crystal, symmetry, theory, mean Fermi velocity ⟨vF⟩ [10⁵ m/s]
CdSe, "Fm3̄m, #225", DFT-PBEsol, 4.367